formula  symmetry  theory  result
Fe2Nb4O13  C2/m, #12  r2SCAN  largest local moment 3.82 Bohr magnetons; E(lowest non-FM order) − E(FM) -123.1 meV per magnetic atom
Zr5Ge3  P63/mcm, #193  r2SCAN  G-modulus 80 GPa; Young's modulus E 199 GPa